When the reaction Si(OH)(OtBu)3 → C12H27O4Si* + H* (by O-H scission, opening one of the surface's Si-O bonds; Si(OH)(OtBu)3 = tris(tert-butoxy)(hydroxy)silane) on a-SiO2 (4.1 OH/nm²) (A = 1.45 nm², P = 10 Pa) is calculated with transition-state theory on HSE06-D3(BJ)//r2SCAN+rVV10 (remark: r2SCAN+rVV10 missed its lab check on sticking probabilities; one patch of a glass that a learned potential made; the product can fall back, so it assumes a further step that takes 1 s; the slab has a lower form), the log10 of the site-normalized net reaction rate in s⁻¹ at 150 °C, with competing channels neglected is -2.0, the log10 of the site-normalized net reaction rate in s⁻¹ at 250 °C, with competing channels neglected is -2.0, the log10 of the site-normalized net reaction rate in s⁻¹ at 350 °C, with competing channels neglected is -4.2 and the log10 of the site-normalized net reaction rate in s⁻¹ at 450 °C, with competing channels neglected is -5.9.
When interstitial Al in amorphous MgSiO3 (q = 0, average of the lowest-energy sites of the cells) is calculated with r2SCAN+rVV10 on r2SCAN geometries (remark: not checked against measurements; a learned potential made the glass; charge or spin leaves the guest in some cells; the glass settled further in some cells), the insertion energy relative to bulk Al is 0.67 eV and the incorporation energy relative to an isolated Al atom is -3.07 eV.
When cyclo[CCHCHCHCHCH] adsorbed on Rh(211) is calculated with rev-vdW-DF2 (remark: this method missed its lab check), the ΔE_f [CH4(g)/H2(g) reference] is 4.61 eV.
We ran r2SCAN ΔSCF on r2SCAN+rVV10 geometries on a C atom (in C3H12HfN3; bonded to 3 H and N) of the adsorbed product of the step N-Hf(NH2)(NEtMe)2* + NH3 → N-Hf(NH2)2(NEtMe)* + HNEtMe (earlier: Hf(NEtMe)4 binds at N-H and loses NEtMe as HNEtMe, then NH3 replaces the grafted group's NEtMe with NH2, releasing HNEtMe) on β-Si3N4(0001) with 6.0 NH2 and 6.0 NH per nm² (coverage 0.67 per nm²) (remark: its lab check passed, but had no case like this; the product may have lower forms) and found that its C 1s core ionization energy (relative to the vacuum level of the surface with no adsorbate, calibrated using one experimental peak) is 289.47 eV.
We ran HISS on fluorine incorporated in place of oxygen in the amorphous InGaZnO4 network (O site with d(O–Zn) = 1.97 Å, d(O–Ga) = 2.01 Å and d(O–In) = 2.11, 2.54 Å in the defect-free cell, ε_F at CBM, μ = ½E(F2) and ½E(O2)) (remark: a learned potential made the glass; not checked against measurements; one site in one model) and found that its E_f (q = +1) is -0.78 eV.
We ran rev-vdW-DF2 on AlH2(N(CH3)2) surface species on Al-terminated RuAl(100) and found that its vibrational zero-point energy change accompanying adsorption is 0.06 eV, its net QTAIM charge on the adsorbate is -0.43 e, its adsorbate-induced work function change, one adsorbate per 1.07 nm² is 0.04 eV and its harmonic ν_max of the adsorbate is 3004 1/cm.
We ran LAK on r2SCAN geometries on Si3Ge (P-4m2) with Bi on 12.5% of the Ge sites (1.5×10²¹ cm⁻³) (ordered alloy, periodic array of neutral dopants, at the undoped r2SCAN lattice, no spin-orbit coupling) (remark: not checked against measurements) and found that its Fermi energy measured from the bottom of the conduction band for rigid filling of the undoped host bands with as many electrons is 0.499 eV and its g(E_F) of the undoped host in the rigid-band model at equal electron concentration is 7.3e+21 per eV per cm³.
We ran r2SCAN+rVV10 on a C atom (bonded to H and 2 C, and to Ta of the surface) of intact adsorbed hexafluoroacetylacetone (enol) on uncovered, distorted (100) face of TaN in its cubic phase (surface coverage 0.65 nm⁻²) (remark: the thin slab distorts; the surface is metastable, as it has a lower form) and found that its length of the C–H bond is 1.08 Å, its length of the shortest carbon–carbon bond is 1.37 Å, its largest bonded C–C distance is 1.48 Å, its C–Ta bond length to the surface is 2.82 Å and its vertical position with respect to the top non-H surface atom prior to adsorption is 1.9 Å.
When a free-standing (001) film of 4 cation layers cut from non-polar orthorhombic (Pbcn) HfO2 (indexed on a 4.9 × 5.7 × 5.2 Å cell, bare) is calculated with one-shot HSE06 on r2SCAN+rVV10 orbitals and geometries (remark: not checked against measurements), the surface energy σ (mean of both faces) is 1.64 J/m2, the energy above the bulk monoclinic (P21/c) polymorph is 780.5 meV per cation and the parent-crystal ΔE vs. bulk monoclinic (P21/c) is 65.4 meV per cation.
We ran LDA on r2SCAN+rVV10 geometries on the short-circuited Pt/PbTiO3/Pt heterostructure (tetragonal P4mm film, all layers (001)-oriented) (21 cation planes thick, ending in TiO2, fcc Pt strained to fit the film, abrupt single-domain model) (remark: the same calculation in r2SCAN+rVV10 missed its lab check; a band edge may be pinned at the Fermi level; includes any change in the interface's bonding) and found that its ferroelectric modulation of the electron barrier height (polarisation away from minus towards the electrode) is 0.46 eV.
When a Hf atom (in HfI3; bonded to 3 I, and to Si of the surface) of the adsorbed product of the step Si-H* + HfI4 → Si-HfI3* + HI on H/Si(100)-(2×1) (1 ML, one H per dimer atom) (surface coverage 0.85 nm⁻²) is calculated with r2SCAN on r2SCAN+rVV10 geometries (remark: the product may have lower forms; less sure, as electrons probably drifted into a level that the hole pulls down), the Q_Bader of Hf (final state, incl. core-hole charge) is 1.42 e and the Bader electron gain ΔN of the adsorbate in response to core ionization (overestimates the transferred charge) is 0.66.
We ran r2SCAN+rVV10 on rock salt AlN with Yb on 33.3% of the cation sites (stress-free, one quasi-random Al32Yb16N48 cell) (remark: not checked against measurements) and found that its cell parameter a is 4.356 Å.
We ran PBE0-D3(BJ)//ωB97X-D3(BJ) on gaseous PH(SiH3) (name: hydrido(silyl)phosphorus) (remark: not checked against measurements) and found that its vertical ionization potential is 9.49 eV, its adiabatic ionisation potential (AIP) for forming the rearranged cation is 7.74 eV, its EA_v is 1.59 eV, its EA_ad is 1.77 eV and its anion vertical detachment energy is 1.89 eV.
We ran DFT-r2SCAN on the C-decorated hcp Ru (8 -9 1 5)/(4 -3 -1 -15) 86° asymmetric GB (lowest-energy structure located, 3.86 solutes per nm²) (remark: not checked against measurements; the solute changed the boundary's structure) and found that its ΔE_seg averaged per solute atom, reference most stable site in bulk Ru (negative = bound) is -1.62 eV.
We ran transition-state theory with Eckart tunneling on r2SCAN-D4//ωB97X-D3(BJ) on the gas-phase formation of MoO2(SiCl3)Cl and SiCl4 from MoO2Cl2 and Si2Cl6 by silylation (remark: not checked against measurements) and found that its log10 of the high-pressure-limit rate constant (cm³ molecule⁻¹ s⁻¹) at 100 °C is -48.0, its log10 of the high-pressure-limit rate constant (cm³ molecule⁻¹ s⁻¹) at 200 °C is -41.2, its log10 of the high-pressure-limit rate constant (cm³ molecule⁻¹ s⁻¹) at 300 °C is -36.7 and its log10 of the high-pressure-limit rate constant (cm³ molecule⁻¹ s⁻¹) at 400 °C is -33.6.
When inward diffusion of O at the Al-terminated Al3Ti(110) surface (1.4 O atoms/nm², from its most stable site on the surface to that up to 2.15 Å deep) is calculated with r2SCAN+rVV10 on rescaled rev-vdW-DF2 geometries (remark: not checked against measurements), the overall activation barrier E_a (not ZPE-corrected) is 1.90 eV.